First-principles data

## cubic ordered GaAs0.75P0.25 (P-43m, No. 215)
r2SCAN+rVV10 results
cell volume per atom: 22 Å³ per atom